Computed values

1. MFM capacitor at V = 0 (film: Pca21 Hf0.5Zr0.5O2 (001), both electrodes: TiN (111) with Ti termination), 8 cation planes thick, ordered alloy, rock-salt TiN strained to fit the film, abrupt single-domain model, polarization counted from cubic fluorite, with Zr in place of all the outermost cations at its top interface, polarized away from the top interface: HSE06 band edges on the r2SCAN+rVV10 line-up (remark: this method missed its lab check; the film became distorted at an interface) electron barrier (interface that the polarization points away from) 1.40 eV, electron barrier (interface that the polarization points toward) 0.81 eV, hole barrier (interface that the polarization points away from) 4.34 eV, hole barrier (interface that the polarization points toward) 4.93 eV